Simulation summary

1. cubic BaCaNiSbO$_{6}$ [No. 216]: DFT-PBEsol (remark: doubtful: the average over energy may be far from the value at the Fermi level itself, and can even change the other way) density of electronic states g(E) within roughly 0.4 eV on either side of the Fermi level 0.254 states/eV per atom
2. monoclinic Ru$_{5}$Si [No. 10]: AM05 density of electronic states g(E) within roughly 0.4 eV on either side of the Fermi level 1.043 states/eV per atom
3. CaMgAu2 [C2/m]: DFT (LDA) density of electronic states g(E) within roughly 0.4 eV on either side of the Fermi level 0.442 states/eV per atom
4. Sr8BaLaZn2 [I4/mmm]: DFT-r2SCAN density of electronic states g(E) within roughly 0.4 eV on either side of the Fermi level 1.279 states/eV per atom, highest Γ-point phonon frequency of the simulation cell 115.1 cm-1, ΔE$_{mix}$ vs. P4/mmm Sr$_{4}$LaZn and P4/mmm Sr$_{4}$BaZn 22.44 meV atom⁻¹
5. trigonal Ti$_{4}$S$_{5}$Te$_{3}$ [No. 156], ε = +2.4% along [11-20], all other strain components zero: HSE06+D3(BJ) density of electronic states g(E) within roughly 0.4 eV on either side of the Fermi level 0.315 states/eV per atom, energy relative to the unstrained structure 3.865 meV atom⁻¹, uniaxial stress (tension positive) 2.773 GPa
6. tetragonal Nb$_{2}$Mn [No. 140]: PBEsol+SOC density of electronic states g(E) within roughly 0.4 eV on either side of the Fermi level 1.329 states/eV per atom, maximum spin magnetic moment on a single atom 1.034 μB, maximum absolute local orbital moment 0.019 μB
7. tetragonal Ta$_{3}$NbV$_{2}$C$_{6}$ [No. 99]: DFT-PBEsol density of electronic states g(E) within roughly 0.4 eV on either side of the Fermi level 0.453 states/eV per atom, shear modulus (VRH average) 215.5 GPa, Young's modulus (Voigt–Reuss–Hill average) 529.9 GPa, C11 605.9 GPa, C12 243.2 GPa, C13 135.7 GPa
8. V3MoW [Cmcm]: DFT-HSE06 density of electronic states g(E) within roughly 0.4 eV on either side of the Fermi level 0.834 states/eV per atom, highest Γ-point phonon frequency of the simulation cell 310.9 cm-1, ΔE$_{mix}$ vs. I4/mmm V$_{3}$W$_{2}$ and I4/mmm V$_{3}$Mo$_{2}$ 3.694 meV atom⁻¹
9. WRh3 [P63/mmc]: DFT-HSE06 density of electronic states g(E) within roughly 0.4 eV on either side of the Fermi level 0.537 states/eV per atom, highest Γ-point phonon frequency of the simulation cell 251.7 cm-1
10. rhombohedral SrCa$_{3}$Rh$_{6}$Zn$_{2}$ [No. 160]: DFT-PBEsol density of electronic states g(E) within roughly 0.4 eV on either side of the Fermi level 0.869 states/eV per atom, shear modulus (VRH average) 41.95 GPa, Young's modulus (Voigt–Reuss–Hill average) 112.1 GPa, highest Γ-point phonon frequency of the simulation cell 256.5 cm-1, ΔE$_{mix}$ vs. R-3m Sr$_{2}$Rh$_{3}$Zn and R-3m Ca$_{2}$Rh$_{3}$Zn 4.646 meV atom⁻¹, Poisson's ratio (Voigt–Reuss–Hill average) 0.337
11. tetragonal Sc$_{3}$Co$_{2}$Pd [No. 123]: PBEsol+SOC density of electronic states g(E) within roughly 0.4 eV on either side of the Fermi level 0.574 states/eV per atom, maximum spin magnetic moment on a single atom 0.701 μB, maximum absolute local orbital moment 0.036 μB
12. Ta4Ni5Ir3 [C2/m]: BEEF-vdW density of electronic states g(E) within roughly 0.4 eV on either side of the Fermi level 0.875 states/eV per atom, ΔE$_{mix}$ vs. Cmmm TaIr$_{2}$ and Cmmm TaNi$_{2}$ 9.208 meV atom⁻¹
13. tetragonal Ca$_{4}$Cd$_{4}$Si$_{3}$Ge [No. 107]: DFT-r2SCAN (remark: doubtful) density of electronic states g(E) within roughly 0.4 eV on either side of the Fermi level 0.183 states/eV per atom
14. MnN [I4/mmm]: HSE03 density of electronic states g(E) within roughly 0.4 eV on either side of the Fermi level 0.217 states/eV per atom, maximum spin magnetic moment on a single atom 3.739 μB [experiment: MnN (θ, tetragonally distorted rocksalt, I4/mmm): ordered moment 3.3 μB (for Mn, 298 K, neutron powder diffraction)]
15. orthorhombic Ir$_{6}$Zn$_{3}$Al$_{2}$Ga [No. 71], strained +1.2% in shear between [001] and [010]: DFT-r2SCAN density of electronic states g(E) within roughly 0.4 eV on either side of the Fermi level 0.266 states/eV per atom, energy relative to the unstrained structure 0.812 meV atom⁻¹, shear stress 1.597 GPa
16. tetragonal AgAl [No. 129]: DFT-HSE06 density of electronic states g(E) within roughly 0.4 eV on either side of the Fermi level 0.231 states/eV per atom, highest Γ-point phonon frequency of the simulation cell 304.1 cm-1
17. SnPbS2 [P-3m1]: DFT (LDA) density of electronic states g(E) within roughly 0.4 eV on either side of the Fermi level 0.160 states/eV per atom
18. hexagonal Ni$_{3}$Sb [No. 194]: DFT (LDA) density of electronic states g(E) within roughly 0.4 eV on either side of the Fermi level 0.752 states/eV per atom
19. monoclinic Ga$_{2}$AlB$_{3}$N$_{2}$Sb$_{4}$ [No. 8]: DFT-PBEsol density of electronic states g(E) within roughly 0.4 eV on either side of the Fermi level 0.197 states/eV per atom, shear modulus (VRH average) 40.36 GPa, Young's modulus (Voigt–Reuss–Hill average) 104.0 GPa, Poisson's ratio (Voigt–Reuss–Hill average) 0.288, longitudinal wave velocity of the polycrystalline aggregate 4.910 km s⁻¹, aggregate shear-wave velocity V$_{S}$ 2.677 km s⁻¹
20. orthorhombic BaAu$_{2}$GaIn [No. 22]: DFT (LDA) density of electronic states g(E) within roughly 0.4 eV on either side of the Fermi level 0.555 states/eV per atom
21. monoclinic YLu$_{3}$Sb$_{2}$Te$_{2}$ [No. 8]: optB88-vdW density of electronic states g(E) within roughly 0.4 eV on either side of the Fermi level 0.405 states/eV per atom
22. tetragonal MoFe$_{3}$Si$_{2}$ [No. 123]: DFT-r2SCAN density of electronic states g(E) within roughly 0.4 eV on either side of the Fermi level 0.522 states/eV per atom, highest Γ-point phonon frequency of the simulation cell 464.7 cm-1
23. rhombohedral Mo$_{4}$S$_{7}$Te [No. 160]: vdW-DF3-opt1 density of electronic states g(E) within roughly 0.4 eV on either side of the Fermi level 0.598 states/eV per atom
24. monoclinic Cu$_{4}$AlGaS$_{6}$ [No. 8], +2.4% (001) biaxial strain, out-of-plane dimension fixed: r2SCAN+D4 density of electronic states g(E) within roughly 0.4 eV on either side of the Fermi level 0.540 states/eV per atom, energy relative to the unstrained structure 12.57 meV atom⁻¹, average of the two in-plane principal stresses (tension taken as positive) 4.448 GPa